Calculated properties

We ran MACE-MPA-0 (machine-learned potential) on Ti2RuAl [Immm] and found that its polycrystalline shear modulus in the Voigt-Reuss-Hill approximation is 71.95 GPa, its Hill-averaged Young's modulus is 187.2 GPa, its Poisson's ratio from the Hill-averaged bulk and shear moduli is 0.301, its longitudinal wave velocity of the polycrystalline aggregate is 6.473 km/s, its polycrystalline shear wave velocity is 3.453 km/s and its Debye temperature derived from elastic moduli is 461.7 K.

When CoHf2IrSi4Zr2 [C222, no. 21] is calculated with r²SCAN, the min. optical phonon freq. at Γ (imag. as negative) is 44.21 cm-1.